crystal & space group & functional & calculated E$_{gap}$ [eV] \\
\hline
Cs6BaCl8 & Fm-3m & HSE06 & 6.20 \\
Mn$_{2}$IF$_{3}$ & No. 5 & r²SCAN+U & 4.20 \\